DFT results

We ran MACE-MPA-0 (machine-learned potential) on IrTiSr2O6 [I4/m, #87] (remark: without LO-TO splitting) and found that its highest-frequency Γ mode without LO–TO splitting is 695 cm-1.
We ran MACE-MPA-0 (machine-learned potential) on Zn5MgS5Te [P3m1, #156] (remark: without LO-TO splitting) and found that its highest-frequency Γ mode without LO–TO splitting is 347 cm-1.